amorphous In-Ga-Zn oxide (In:Ga:Zn = 3:2:1), In atom (bonded to 5 O; 3.61 Å from the defect) at an O vacancy (charge +2; the missing O was bonded to 1 In, 1 Ga and 2 Zn; nearest metals In at 2.2 Å, Zn at 2.3 Å, Ga at 2.5 Å, Zn at 2.6 Å and In at 3.6 Å) by HSE06 on r2SCAN geometries (remark: such values missed their lab check, which had only other elements; a learned potential made the glass; includes a lasting rearrangement of the glass) → QCC C_Q for In-115 -184 MHz
clean Mo(110), reaction Ti(NMe2)3* → Ti(NMe2)2* + NMe2* (further dissociation; following Ti(NMe2)4 → Ti(NMe2)3* + NMe2*; the grafted Ti is bonded to four Mo of the surface), slab model with a 1.12 nm² lateral cell by r2SCAN+rVV10 → zero-point correction to the activation barrier -0.04 eV, ZPE correction to the reaction energy -0.02 eV
amorphous-phase Ni₃₆Al₅₄N₁₀, quenched from the melt by PBEsol (remark: a learned potential made the glass) → typical nearest-neighbor distance rNN among N atoms 2.76 Å, typical N→Ni NN distance 3.00 Å, typical N→Al NN distance 1.89 Å, typical nearest-neighbor distance rNN among Ni atoms 2.51 Å, typical Ni→Al NN distance 2.35 Å, typical nearest-neighbor distance rNN among Al atoms 2.65 Å
WSi2 in I4/mmm, Ca migration by the vacancy mechanism, on Si's site, paired with a vacancy of Si by r2SCAN (remark: this method missed its lab check; may not be converged with the cell's size) → diffusion activation energy at constant vacancy concentration 0.51 eV